First-principles data

With r2SCAN, we obtain for an O atom (of a hydroxyl; neighbours Ga at 1.85 Å (which has 4 O), In at 2.22 Å (5 O); H at 0.983 Å; 0.98 Å from the defect) at interstitial H (charge -1; as a hydroxyl; nearest metals Ga at 2.3 Å, In at 2.6 Å, Zn at 3.0 Å, Ga at 3.1 Å and In at 3.1 Å) in amorphous InGaZnO4 of low density (4.75 g/cm³) (remark: such values missed their lab check; a learned potential made the glass; metals trap two of the electrons, and in HSE06 such forms are almost never as stable as charge +1; the sign means little, as η is near 1) a ¹⁷O quadrupole coupling constant (C_Q) of 6.35 MHz and an asymmetry parameter of the nuclear quadrupole interaction of 0.81.
With ωB97M-V//PBE0-D3(BJ), we obtain for the gas-phase reaction Mo(PhMe)2 → Mo(cyclo[C(CH2)CHCHCHCHCH])(PhMe) + H (remark: not checked against measurements) a reaction enthalpy ΔrH at T = 298 K of 361.4 kJ/mol.
With r2SCAN, we obtain for (Mg, Hf)-codoped wurtzite AlN (25% and 25% of cation sites, respectively) with alternating doped and undoped basal planes (stress-free, Al24Mg12Hf12N48 cell) a stiffened longitudinal acoustic velocity along c of 6.67 km s⁻¹.
Calculations on a Fe interstitial defect in cubic diamond (C) (neutral, 2 unpaired electrons) with r2SCAN + T-matrix and Boltzmann transport (remark: this method missed its lab check; leaves out scattering by the defect's spin or reorientation; rough, as it's largely extrapolated to long waves) yield a lattice thermal conductivity (LTC) with 1 × 10^21 defects/cm^3 at T = 300 K of 127 W m⁻¹ K⁻¹.
With r2SCAN, we obtain for the P dopant at a twin boundary on the (21-31) plane of hcp ruthenium (interstitial, 1.07 solute atoms per nm²) a minimum P-Ru internuclear distance of 2.20 Å, a Q_Bader of solute P of -0.15 e and a change in grain boundary normal expansion with respect to the clean boundary of 0.09 Å.
Calculations on the gas-phase dissociation MeNH2⁺ → NHMe + H⁺ (parent molecule: methylamine) with ωB97M-V//ωB97X-D3(BJ) (remark: not checked against measurements) yield a ΔE_diss(0 K) of 8.72 eV.
With DD-r2SCAN, we obtain for Ag incorporated on the Hf sublattice in monoclinic HfO2 (in its lowest form at each charge) (remark: the supercell may bias an open shell's anisotropy; not checked against measurements) a ∂E^f/∂ε_biax, (001) plane, tensile ε > 0, q = -2, EF = VBM of -222 meV/% and a rate of change of formation energy with axial tensile strain, stress applied along [100] only, charge -2, electron chemical potential at the valence band maximum of -101 meV/%.
With RPBE, we obtain for diffusion of the interstitial H along the (211) twin boundary in C11b WSi2 (remark: not checked against measurements) a segregation energy relative to the same defect in bulk WSi2 (negative = favourable) of -0.82 eV.
Calculations on Pt incorporated on the Si sublattice in alpha-quartz SiO2 (net spin 1 μB at charge +1 and 2 μB at charge 0) with HSE06 (remark: the spin is unsure) yield a mass-weighted structural difference ΔQ = (Σ mi ΔR_i²)^½ between charge states +1 and 0 of 3.78 amu^½ Å and a maximum atomic displacement between charge states +1 and 0 of 0.32 Å.
With r2SCAN+rVV10 with HSE06 band edges, we obtain for Nb on Hf's site in 1T-HfS2 [P-3m1] (in the growth that favours it most, with chemical potentials relative to the elements of -3.17 eV for Nb and -4.91 eV for Hf) (remark: not checked against measurements) an energy of formation for net charge +1 with the electron chemical potential at the VBM of -0.44 eV, an energy of formation for net charge 0 with the electron chemical potential at the VBM of 0.67 eV, an energy of formation for net charge -1 with the electron chemical potential at the VBM of 2.07 eV and a formation energy (EF = Eg/2) of 0.49 eV.
Calculations on a regular Si-Si bond with added H and OH near the interface of nitrided SiO2 on Si(001) (1.2 Å into the Si from interface 1) with HSE06 (remark: one site in one model; its rebonding leaves an atom further out short of a bond; the defect moves or rebonds away from this site) yield a total spin magnetic moment (q = -2) of 0.00 μB.
With r2SCAN, we obtain for a Ga atom (bonded to 4 O; 3.96 Å from the defect) at interstitial H (charge -1; as H on metal; nearest metals Zn at 1.7 Å, In at 1.9 Å, Zn at 2.5 Å, Ga at 3.0 Å and In at 3.1 Å) in non-crystalline In–Ga–Zn oxide with [In]:[Ga]:[Zn] = 3:1:1 (remark: such values missed their lab check; a learned potential made the glass; usually not the lowest form at this charge) a C_Q(⁷¹Ga) of 15.3 MHz and an asymmetry parameter of the nuclear quadrupole interaction of 0.86.